Simulation summary

With hybrid DFT (HSE06), we obtain for interstitial Ti in MgZn3Se4 (P-43m) (an ordered alloy) a minimum Ti–Se interatomic distance in charge state +3 of 2.47 Å, a minimum Ti–Se interatomic distance in charge state +2 of 2.72 Å and a minimum Ti–Zn interatomic distance in charge state +1 of 2.70 Å.